Crystal	Space group	Case	Theory	Remark	Result
MgAuSn	F-43m	on the lattice of MgCuSn	PET-OMAD-S (machine-learned potential)	-	shear modulus (VRH average) 38.00 GPa; isotropic Young's modulus in the Voigt–Reuss–Hill (VRH) scheme 104.0 GPa; C$_{11}$ 175.5 GPa; C$_{12}$ 109.9 GPa; C$_{44}$ 41.92 GPa; ν$_{H}$ 0.368
fergusonite YNbO4	C2/c	+1.5% uniaxial strain along [001]	DFT-PBEsol	-	distance from Y to its farthest first-shell neighbor 2.384 Å; mean ε$_{trans}$ -0.433 %
orthorhombic CoFeB$_{2}$	Pmn2$_{1}$	-	revPBE	-	N(E) within ~0.2 eV of E$_{F}$ 0.584 states/eV per atom; degree of spin polarisation around E$_{F}$ -65.24 %; highest spin moment of any atom 1.295 Bohr magnetons
tetragonal GaMnCu$_{2}$Te$_{4}$	I-4	under biaxial strain of +0.8% in the (001) plane	PET-OMat-S (machine-learned potential)	-	strain energy per atom 0.476 meV per atom; average in-plane stress (tensile positive) 0.343 GPa
orthorhombic PbSc$_{2}$Te$_{4}$	Pnma	-	DFT (r2SCAN)	doubtful: it includes the strain energy of another functional's geometry	formation enthalpy -1.16 eV atom⁻¹
La3Co2Ga2	Pbcm	-	DFT-PBE	-	cell length a 5.776 Å; lattice parameter b 8.262 Å; unit-cell edge length c 13.12 Å
trigonal ZrAl$_{4}$C$_{4}$	P-3m1	uniaxial strain ε = -3% along [1-100]	DFT-PBE	-	mean ε$_{trans}$ 0.708 %
orthorhombic NbRuO$_{4}$	Cmmm	-	DFT-PBE	-	magnetization M 0.17 μB/atom
trigonal TiLuSeO$_{6}$	P312	-	MACE-MPA-0 (machine-learned potential)	-	volume 12.0 Å³ per atom
ε-VPO5	Cc	-	DFT-PBEsol	-	relative total energy (C2/c phase taken as zero) -53.76 meV per atom
monoclinic Ga$_{3}$InPAs$_{3}$	Pm	-	HSE06@PBE	-	calculated min. direct gap 0.881 eV
BaSrHfNbO6	P4/nmm	-	DFT-PBEsol	doubtful: it includes the strain energy of another functional's geometry	energy relative to the ordered F-43m structure -4.033 meV per atom